Q: What does DFT (LDA) give for the neutral V_In defect (site 2 of 6) in In6PAs4Sb (P3m1, no. 156) (cell size N_atoms = 36) (remark: doubtful: the moment doesn't fit the electron count, so bands are partly filled on this k-mesh)?
A: The total magnetization of the cell is 0.785 Bohr magnetons and the max. atomic spin moment m_s is 0.268 Bohr magnetons.

Task: estimate the r²SCAN+rVV10 result for the Ti_Mg defect in wurtzite MgTe (1 out of 24).
Answer: total magnetization of the cell 2 Bohr magnetons and max. atomic spin moment m_s 1.700 Bohr magnetons